Crystal & Symmetry & System & Functional & Result \\
\hline
Nb2Mo2C3 & C2/m, No. 12 & Hf_Nb defect, site fraction 1/8 & HISS+SOC & D(E) averaged from about 0.4 eV below to about 0.4 eV above E_F 0.299 states/eV per atom \\
CuFeCoSnGe & Pmma, No. 51 & - & DFT (PBEsol) & D(E) averaged from about 0.4 eV below to about 0.4 eV above E_F 0.723 states/eV per atom; DOS spin polarization near E_F -16.50 %; polycrystalline shear modulus in the Voigt-Reuss-Hill approximation 81.21 GPa; VRH-averaged elastic modulus E 207.6 GPa; maximum zone-centre phonon frequency ω_max of the modelled cell 302.9 cm-1; maximum spin magnetic moment on a single atom 1.400 Bohr magnetons \\
GdPd2O4 & I4_1/a, No. 88 & - & HSE06 hybrid DFT & D(E) averaged from about 0.4 eV below to about 0.4 eV above E_F 0.148 states/eV per atom; DOS spin polarization near E_F 1.57 %; maximum spin magnetic moment on a single atom 6.942 Bohr magnetons \\
barium hexafluororhodate(IV) (BaRhF6) & R-3m, No. 166 & O_F defect, 5.56% O-doped & AM05 & D(E) averaged from about 0.4 eV below to about 0.4 eV above E_F 0.544 states/eV per atom; DOS spin polarization near E_F -37.47 %; total magnetization of the cell 3.999 Bohr magnetons; maximum spin magnetic moment on a single atom 0.914 Bohr magnetons \\
CoNi3Al2 & P4mm, No. 99 & V_Ni^× defect (site 2 of 3), simulation box of 24 atoms & SCAN & D(E) averaged from about 0.4 eV below to about 0.4 eV above E_F 0.542 states/eV per atom; DOS spin polarization near E_F -12.01 %; maximum spin magnetic moment on a single atom 1.559 Bohr magnetons \\
BaIrGa6 & P4/mmm & La substituting for Ba, 1 in 4 & HSE03 & D(E) averaged from about 0.4 eV below to about 0.4 eV above E_F 0.320 states/eV per atom \\
Ti2Ir6B & P4/mmm, No. 123 & Pd_Ir defect (13-fold site), site fraction 1/24 & r²SCAN+rVV10 & D(E) averaged from about 0.4 eV below to about 0.4 eV above E_F 0.368 states/eV per atom \\
Sr2Au4Al3Ge & P-4m2, No. 115 & Ga_Ge defect, site fraction 1/4 & HSE06 hybrid DFT & D(E) averaged from about 0.4 eV below to about 0.4 eV above E_F 0.350 states/eV per atom \\